Formula & Space group & Method & Result \\
\hline
Co3HfSc2 & P4/mmm & r²SCAN & N(E) within ~0.4 eV of E_F 0.381 states/eV per atom; spin polarisation near the Fermi level 38.55 %; maximum zone-centre vibrational frequency of the computational cell 295.7 cm⁻¹; largest on-site spin moment 1.139 Bohr magnetons \\
hexagonal B2Ta & - & HSE06 & N(E) within ~0.4 eV of E_F 0.290 states/eV per atom \\